First-principles data

We ran a mean-field microkinetic model on optB88-vdW//rev-vdW-DF2 (worse than guessing on published processes) on thermal ALD of CoSi2 on Si-terminated CoSi2(111) from Co(EtCp)2, then SiH4 (doses: 10 Pa for 2 s then 100 Pa for 10 s, with 5 s purges) (remark: this model missed its lab check; growth from the precursor alone may be false; the model has no sink for the precursor's carbon, so any that stays limits growth; no growth of CoSi2, with solid SiC favoured; that may be false, as this functional puts deposition too far uphill) and found that its net areal density of Co atoms added per cycle at 100 °C is 0.00 atoms/nm², its net areal density of Si atoms added per cycle at 100 °C is 0.00 atoms/nm², its net areal density of Co atoms added per cycle at 200 °C is 0.00 atoms/nm² and its net areal density of Si atoms added per cycle at 200 °C is 0.00 atoms/nm². We ran a mean-field microkinetic model on RPBE//rev-vdW-DF2 (worse than guessing on published processes) on thermal atomic layer deposition of CoSi on the Co/Si-terminated (100) surface of CoSi by sequential exposure to Co(acac)3, Si₂Cl₆ and H₂ (doses: 10 Pa for 2 s then 100 Pa for 10 s then 100 Pa for 10 s, with 5 s purges, acac: acetylacetonate) (remark: this model missed its lab check; the model has no sink for the precursor's carbon, so any that stays limits growth; some by-products' volatility is assumed; no growth of CoSi; that may be false, as this functional puts deposition too far uphill) and found that its net areal density of Co atoms added per cycle at 400 °C is 0.00 atoms/nm² and its net areal density of Si atoms added per cycle at 400 °C is 0.00 atoms/nm².